sapphire (Al2O3), aluminum-site carbon complexed with aluminum-site zirconium (CAl–ZrAl), charge -1, spin 1/2, about C1 symmetry, nucleus: Al with 6 O at 1.81 to 1.97 Å, 2.68 Å from the atom with the most spin by PBEsol on HSE06 geometries (remark: this charge is never the stable one; the isotropic part lacks core polarization) -> isotropic ²⁷Al HFCC 72.5 MHz, axial part b of the aluminum-27 hyperfine interaction (A∥ = A_iso + 2b) 2.98 MHz